Computed values

Within GFN1-xTB (tight binding), a Nb dopant on a Zr site in a sheet of ZrTiS4 (site fraction 1/6) is found to have a computed widest gap near the Fermi level of 0.357 eV and a computed gap between filled and empty levels of 0.000 eV.